| Formula | Space group | Functional | Result |
|---|---|---|---|
| K4MnAs2S8 | P2/c | r2SCAN+rVV10 | mean atomic spin moment of manganese including its induced spin density 5 μB |
| CoMgLa2 | P4/mmm | DFT (r2SCAN) | free-carrier plasma frequency 4.04 eV; r.m.s. Fermi speed 5.20 ×10⁵ m/s; electrical resistivity times electron MFP 16.3 ×10⁻¹⁶ Ω m²; ωp,min 3.21 eV; largest principal plasma frequency 4.40 eV; ρ × λ (best axis) 13.7 ×10⁻¹⁶ Ω m² |